First-principles data

According to r2SCAN, La9Al3N2 in P4/mmm has a shear modulus of 36 GPa and a Young's modulus of 88 GPa.

According to r2SCAN, Hf5Ge3B in P63/mcm has a shear modulus of 102 GPa and a Young's modulus of 249 GPa.